First-principles data

rev-vdW-DF2 run on Si(001)-(2×1) surface terminated with hydrogen except at the reaction site, band of the antisymmetric Ge-H stretch of GeH3 bonded to Ge (2 modes per cell) at the reacting site after the step Ge2H6(g) → Ge2H5* + H* (at the two atoms of one dimer (bare Ge and bare Ge)), 2.4 nm² per periodic cell (remark: the product may have lower forms) finished: mean length of the stretching bonds = 1.540 Å
r2SCAN+rVV10 run on bare rhodium (111) substrate, band of the C-H stretch of CH bonded to two C and Co (5 modes per cell) at the reacting site after the step CoCp(CO)2 → Co(C5H5)(CO)* + CO*, 1.0 nm² per periodic cell (remark: the product may have lower forms) finished: mean length of the stretching bonds = 1.081 Å, Cartesian force constant between the bond's two atoms (along the bond) = 34.0 eV/Å²
PBEsol run on bare ruthenium (0001) substrate, band of the antisymmetric C-H stretch of CH3 bonded to N (10 modes per cell) at the reacting site after the step Ti(NMe2)4 → Ti(NMe2)3* + NMe2*, 1.0 nm² per periodic cell (remark: the product may have lower forms) finished: mean length of the stretching bonds = 1.111 Å
r2SCAN+rVV10 run on SiO₂(101) (α-cristobalite, 4.9 single silanols/nm²), band of the symmetric C-H stretch of CH2 bonded to C and O (3 modes per cell) at the reacting site after the step O-H* + Hf(OEt)4 → O-Hf(OEt)3* + EtOH, 1.6 nm² per periodic cell (remark: the product may have lower forms) finished: mean length of the stretching bonds = 1.098 Å, Cartesian force constant between the bond's two atoms (along the bond) = 28.3 eV/Å²
r2SCAN+rVV10 run on hydroxyl-covered (0001) facet of hexagonal-phase La₂O₃ (10.0 OH/nm²), band of the O-H stretch of hydrogen-bonded OH bonded to Hf and two La (one mode per cell) at the reacting site before the step O-HfCl3* + H2O → O-HfCl2(OH)* + HCl (earlier: HfCl4 binds at O-H and loses Cl as HCl), 1.2 nm² per periodic cell (remark: one of several forms of this termination) finished: mean length of the stretching bonds = 0.972 Å, Cartesian force constant between the bond's two atoms (along the bond) = 44.5 eV/Å², hydrogen-bond length from H to O = 2.09 Å
PBEsol run on amorphous InGaZnO4 with 6.9 OH per nm², band of the Ga-O stretch of OH bonded to Ga (the higher in wavenumber of 2 such; one mode per cell) at the reacting site before the step O-H* + Si(OEt)4 → O-Si(OEt)3* + EtOH, 1.2 nm² cell (remark: one small patch, and a learned potential made the glass) finished: mean length of the stretching bonds = 1.786 Å
r2SCAN+rVV10 run on adsorbate-free β-Si₃N₄(0001) surface, band of the antisymmetric C-H stretch of CH3 bonded to N (the 2nd highest in wavenumber of 3 such; one mode per cell) at the reacting site after the step SiMe3(NMe2) → SiMe3* + NMe2*, 1.5 nm² per periodic cell (remark: the product may have lower forms) finished: mean length of the stretching bonds = 1.092 Å, Cartesian force constant between the bond's two atoms (along the bond) = 29.6 eV/Å²
PBEsol run on hydroxylated monoclinic HfO₂(1̄11) with terminal and bridging OH densities of 2.3 and 2.3 nm⁻² respectively, band of the O-H stretch of hydrogen-bonded OH bonded to two Hf (the highest in wavenumber of 3 such; one mode per cell) at the reacting site after the step O-H* + TiCl4 → O-TiCl3* + HCl, 1.3 nm² per periodic cell (remark: the product may have lower forms) finished: mean length of the stretching bonds = 0.991 Å
rev-vdW-DF2 run on bare iridium (111) substrate, band of the Ir-H stretch of IrH bonded to 9 Ir (one mode per cell) at the reacting site before the step Me* + H* → CH4 (earlier: CH4 dissociates at a bond to H), 1.0 nm² per periodic cell finished: mean length of the stretching bonds = 1.606 Å
PBEsol run on bare (101̄0) surface of AlN, band of the C-H stretch of CH3 bonded to N (the 4th highest in wavenumber of 6 such; 2 modes per cell) at the reacting site after the step Hf(NMe2)4 → Hf(NMe2)3* + NMe2*, 0.9 nm² per periodic cell (remark: the product may have lower forms) finished: mean length of the stretching bonds = 1.109 Å
r2SCAN+rVV10 run on Si₀.₅Ge₀.₅(100) dimer row with OH on Si and H on Ge in every dimer, alternating side to side, band of the O-H stretch of OH bonded to Si (3 modes per cell) at the reacting site before the step O-H* + SiMe3(NMe2) → O-SiMe3* + HNMe2, 1.2 nm² per periodic cell (remark: one random arrangement of the alloy) finished: mean length of the stretching bonds = 0.962 Å, Cartesian force constant between the bond's two atoms (along the bond) = 49.6 eV/Å²
PBEsol run on bare molybdenum (110) substrate, band of the C-H stretch of CH3 bonded to Ga and Mo (the higher in wavenumber of 2 such; one mode per cell) at the reacting site after the step GaMe3 → GaMe2* + Me*, 1.1 nm² per periodic cell (remark: the product may have lower forms) finished: mean length of the stretching bonds = 1.104 Å
r2SCAN+rVV10 run on bare (001) surface of monoclinic WO₃, band of the W-O stretch of O bonded to Hf and W (one mode per cell) at the reacting site after the step HfCl4 → HfCl3* + Cl*, 1.1 nm² per periodic cell (remark: the product may have lower forms) finished: mean length of the stretching bonds = 1.807 Å, Cartesian force constant between the bond's two atoms (along the bond) = 28.1 eV/Å²
rev-vdW-DF2 run on hydroxylated (0001) surface of α-Al₂O₃ at a bridging OH coverage of 15.3 nm⁻², band of the symmetric Si-O stretch of O bonded to C and Si (the lower in wavenumber of 2 such; one mode per cell) at the reacting site after the step O-H* + SiPh(OMe)3 → O-SiPh(OMe)2* + MeOH, 1.4 nm² per periodic cell (remark: the product may have lower forms) finished: mean length of the stretching bonds = 1.670 Å
r2SCAN+rVV10 run on clean Ge(001)-(2×1) surface, band of the symmetric Si-Cl stretch of Cl bonded to Si (one mode per cell) at the reacting site after the step SiH2Cl2(g) → SiHCl2* + H* (at the two atoms of one dimer (bare Ge and bare Ge)), 2.6 nm² per periodic cell (remark: the product may have lower forms) finished: mean length of the stretching bonds = 2.055 Å, Cartesian force constant between the bond's two atoms (along the bond) = 14.5 eV/Å²